DFT results

* FeRh4 (space group I4/m): PET-OMat-S (machine-learned potential) (remark: not the ground state) shear modulus (Hill average) 151.9 GPa, Young's modulus (Hill average) 364.3 GPa, elastic constant C11 381.9 GPa, elastic constant C12 107.8 GPa, elastic constant C13 128.0 GPa, elastic constant C33 328.9 GPa
* Zn2GeTe4 (space group I-4, no. 82): HSEsol bulk modulus 38 GPa